Computed values

We ran HSE06@PBE on K2NiF4-type Ca2SiO4 (I4/mmm, tetragonal) and found that its calculated band gap is 6.37 eV.

When InAl2As2Sb (Imm2) is calculated with HSE06@PBE, the calculated band gap is 1.27 eV.

We ran PBE on a sheet of HfSn2S5Se (-2.4% biaxial strain in its plane) and found that its calculated band gap is 0.55 eV.

We ran HSE06@PBE on InGaO3 (R32, rhombohedral) ((0001) in-plane biaxial strain of +2.4%) and found that its calculated band gap is 2.54 eV. Experiment gives unstrained InGaO3 (β-Ga2O3 type, C2/m) a band gap of 3.3 eV (approximate).

We ran PW91 on BaSrIrO4 (I4mm, tetragonal) and found that its calculated band gap is 0.00 eV.

When InGaS2 (P-6m2, hexagonal) (keeping the InGaSe2 lattice) is calculated with PBE0@PBE, the calculated band gap is 1.87 eV.

We ran PBE on SnGeSi (P3m1, trigonal) (uniaxially strained by -1.2% along [0001]) and found that its calculated band gap is 0.00 eV.

We ran PBEsol on RbNaCO3 (P3m1, trigonal) (uniaxial [0001] strain of -1.5%, laterally clamped) and found that its calculated band gap is 3.01 eV.

We ran r²SCAN on AgCoAl (I4mm, tetragonal) and found that its calculated band gap is 0.00 eV.

When Sn2GeSi (R3m, rhombohedral) (under an applied pressure of 1 GPa) is calculated with WC, the calculated band gap is 0.00 eV.

When Zn2SnGeO6 (C2/m, monoclinic) (uniaxial [001] strain of +2%, laterally clamped) is calculated with r²SCAN, the calculated band gap is 2.02 eV.

We ran GW (G0W0@PBE) on GaAl2PAs2 (P3m1, trigonal) ((0001) in-plane biaxial strain of +1%) and found that its calculated band gap is 1.84 eV.

We ran PBE on BaSrCu2O4 (Amm2, orthorhombic) (uniaxially strained by -0.8% along [100]) and found that its calculated band gap is 0.00 eV.

When CoPt3Ni2Si3 (P3m1, trigonal) is calculated with TPSS, the calculated band gap is 0.00 eV.

When TiZrS2Se2 (P-3m1) (on the lattice of HfZrS2Se2) is calculated with LDA, the calculated band gap is 0.00 eV.

When Hf2Ag (Cmcm, orthorhombic) is calculated with PBE, the calculated band gap is 0.00 eV.

When MgCdS2 (P3m1, trigonal) (uniaxially strained by +3% along [11-20]) is calculated with HSE06@PBE, the calculated band gap is 2.76 eV.

We ran r²SCAN on CoRuGeSi (Pmn21, orthorhombic) (keeping the CoNiGeSi lattice) and found that its calculated band gap is 0.00 eV.

When Ba2HfZrO6 (P4/mmm, tetragonal) (uniaxial [100] strain of +4.5%, laterally clamped) is calculated with HSE06@PBE, the calculated band gap is 4.83 eV.

We ran WC on MgTiO3 (P4mm, tetragonal) (under an applied pressure of 5 GPa) and found that its calculated band gap is 2.80 eV. Measurements on MgTiO3 (geikielite, R-3) at ambient pressure find a band gap of 3.7 eV.

When C3Si (P3m1) is calculated with GW (G0W0@PBE), the calculated band gap is 2.01 eV.

When YInF6 (P4/mmm) (-1.5% biaxial strain in the (110) plane) is calculated with HSE06@PBE, the calculated band gap is 6.85 eV.

We ran GW (G0W0@PBE) on AlGa2P3 (I-4m2, tetragonal) and found that its calculated band gap is 2.19 eV.

When Li2AgSn (F-43m, cubic) is calculated with r2SCAN+D3(BJ), the calculated band gap is 0.00 eV.